Within r²SCAN, ordered Hf0.5Ti0.5TaN2 in No. 10 is found to have a mean Ta–neighbor distance (6 nearest neighbors) of 2.211 Å.
Within GGA-PBE, V2TaTiC4 in No. 13 (2 + 2 superlattice) is found to have a mean Ta–neighbor distance (6 nearest neighbors) of 2.186 Å and a mean Ti–neighbor distance (6 nearest neighbors) of 2.165 Å.
ordered YTa0.5Nb0.5O4 in No. 3 (1 + 1 superlattice) was studied in GGA-PBEsol, where its mean Ta–neighbor distance (6 nearest neighbors) equals 2.019 Å and its mean Nb–neighbor distance (6 nearest neighbors) equals 2.022 Å.
TaNbCN in No. 6 was studied in GGA-PBEsol, where its mean Ta–neighbor distance (6 nearest neighbors) equals 2.227 Å.
Within PBE+D3(BJ), ordered Hf0.5Zr0.5Ta0.5Nb0.5S4 in No. 6 (2 + 2 superlattice) is found to have a mean Ta–neighbor distance (6 nearest neighbors) of 2.475 Å and a mean Nb–neighbor distance (6 nearest neighbors) of 2.481 Å.
Within GGA-PBEsol, TaNbAsP in Pmm2 (4 + 4 superlattice) is found to have a mean Ta–neighbor distance (6 nearest neighbors) of 2.562 Å.
TaWS2Se2 in No. 6 was studied in r2SCAN+D3(BJ), where its mean Ta–neighbor distance (6 nearest neighbors) equals 2.509 Å.
Within GGA-PBE, ordered TaAs0.5P0.5 in No. 8 is found to have a mean Ta–neighbor distance (6 nearest neighbors) of 2.586 Å.